Computed values

DFT-r2SCAN gives Ni at an interstitial site (Ni_i) in 4H-SiC (4H polytype, neutral) a 4th to 6th shortest Ni–Si interatomic distance of 2.26 Å and a radial spring constant between nickel and the 4th to 6th closest silicon atoms of 4.4 eV/Å².